Computed values

amorphous SiO$_{2}$ with 4.1 OH groups per square nanometer, reaction O-Si(OEt)3* + H2O → O-Si(OH)(OEt)2* + EtOH (co-reactant's ligand exchange; following O-H* + Si(OEt)4 → O-Si(OEt)3* + EtOH; the grafted Si is bonded to one O of the surface), cell cross-section 1.45 nm² parallel to the surface by rev-vdW-DF2//r2SCAN+rVV10 (remark: not checked against measurements; one patch of a glass that a learned potential made) -> adsorption energy before reaction (negative if bound) -0.46 eV, energy of reaction between isolated reactants and isolated products 0.25 eV, energy of the separated products relative to the separated reactants, at the best site found 0.06 eV, reaction energy ΔE, separated reactants → adsorbed products (before desorption) 0.00 eV, product desorption energy 0.25 eV
adsorbate-free Si(001)-(2×1) strained biaxially by +3.0% in the surface plane, reaction Si2H6(g) → SiH3* + SiH3* (dissociative adsorption; the two halves go to facing atoms of two dimer rows) at whichever two nearby dimer atoms give the lowest path (bare Si and bare Si), cell cross-section 2.51 nm² parallel to the surface by RPBE//r2SCAN+rVV10 (remark: not checked against measurements; a bare dimer is flat rather than buckled in some state; on this stretched face a flat dimer may be lower) -> adsorption energy before reaction (negative if bound) 0.13 eV, energy of the product relative to the separated reactants -1.57 eV, reaction energy relative to the separated reactants, product at the best site found -1.83 eV
OH/H-terminated Si$_{0.5}$Ge$_{0.5}$(100) (OH on Si and H on Ge in each dimer, alternating sides of the row), etch step (*Ge)2(*GeH)Si(OH) + HBr(g) → (*Ge)2(*GeH)SiBr + H2O(g) (HBr replacing OH), at the Si atom initially bonded to one O (1.66 Å) and three Ge (2.39, 2.39, 2.46 Å), 1.66 Å bond cleaved, 1.22 nm² surface cell by rev-vdW-DF2//r2SCAN+rVV10 (remark: not checked against measurements; one random arrangement of the alloy) -> reactant adsorption energy (negative if bound) -0.44 eV, E(separated products) − E(separated reactants) -0.33 eV, energy of the adsorbed products relative to the separated reactants -0.74 eV, desorption energy of the gas-phase product 0.41 eV
H/Ge(100)-(2×1) with H-Ge-Ge-H dimers, etch step (*Ge)2(*GeH)GeF + HF(g) → (*Ge)2GeF2 + *GeH2 (HF breaking the Ge-Ge dimer bond), computational cell spanning 1.28 nm² in the surface plane by r2SCAN+rVV10 (remark: not checked against measurements) -> reactant adsorption energy (negative if bound) -0.49 eV, E(product) − E(separated reactants) -0.66 eV
amorphous InGaZnO4 with 6.9 OH per nm², etch step *Ga + *OH + HF(g) → *Ga-F + H2O(g) (HF turning OH into H2O, with its F going to Ga), 1.16 nm² cell by RPBE//r2SCAN+rVV10 (remark: not checked against measurements; one patch of a glass that a learned potential made; the surface is metastable, as it has a lower form) -> adsorption energy before reaction (negative if bound) -0.44 eV, E$_{rxn}$, isolated reactants to isolated products -0.53 eV, E$_{rxn}$ at the best site found, isolated reactants to isolated products -0.43 eV, reaction energy before product desorption, relative to the separated reactants -0.63 eV, E$_{des}$ of the gaseous product 0.10 eV
β-Si3N4(0001) with 6.0 NH2 and 6.0 NH per nm², reaction N-Hf(NEtMe)3* + N2H4 → N-Hf(NEtMe)2(NHNH2)* + HNEtMe (co-reactant's ligand exchange; following N-H* + Hf(NEtMe)4 → N-Hf(NEtMe)3* + HNEtMe; the grafted Hf is bonded to one NH and one NH2 of the surface), 1.50 nm² cell by RPBE//r2SCAN+rVV10 (remark: not checked against measurements) -> adsorption energy before reaction (negative if bound) -0.35 eV, energy of reaction between isolated reactants and isolated products -0.62 eV, energy of the separated products relative to the separated reactants, at the best site found -0.59 eV, reaction energy ΔE, separated reactants → adsorbed products (before desorption) 0.50 eV, product desorption energy -1.12 eV